When TiZrSi4 [Pm] is calculated with MACE-MPA-0 (machine-learned potential), the volume is 15.5 Å³ per atom.